First-principles data

Calculations on LiGaF4 (P-43m) with DFT (PBE) yield an average electron effective mass of 0.74 m_0. With WC, we obtain for a two-dimensional crystal of Sn2S3Se (remark: doubtful) an average electron effective mass of 0.35 m_0. With DFT (PBEsol), we obtain for CuCNTe (R3m, rhombohedral) an average electron effective mass of 0.67 m_0. With DFT (PBEsol), we obtain for MoCrO6 (Amm2) (+1.2% biaxial strain in the (001) plane) an average electron effective mass of 0.89 m_0. Calculations on GaBP2 (P3m1) with MS2 yield an average electron effective mass of 0.31 m_0. With DFT (PBEsol), we obtain for InGaN2 (Cm) (-1.5% uniaxial strain along [001]) an average electron effective mass of 0.08 m_0. Calculations on BeCd3Se2Te2 (P3m1) with PBE+D3 yield an average electron effective mass of 0.08 m_0. With optB86b-vdW+U, we obtain for Mg2SSe (R3m, rhombohedral) an average electron effective mass of 0.23 m_0.